We ran PET-MAD-S 1.6 (machine-learned potential) on the (100) surface plane of tetragonal AsBaPRh₂ [I4mm, no. 107] (7.9 Å film) and found that its specific surface energy is 0.97 J/m^2.
We ran SevenNet-0 (machine-learned potential) on the (11-20) surface of HgZn4S5 [R3m] (3.8 Å film) and found that its specific surface energy is 0.26 J/m^2.
When the (001) surface of AgCuSn [I4/mmm] (19.2 Å film) is calculated with DFT-LDA (remark: doubtful: it includes the strain energy of another functional's geometry), the specific surface energy is 0.72 J/m^2.
When the (112̄0) surface plane of hexagonal HfMoN₂ [P6̄m2, no. 187] (7.2 Å film) is calculated with PET-MAD-S 1.6 (machine-learned potential), the specific surface energy is 1.23 J/m^2.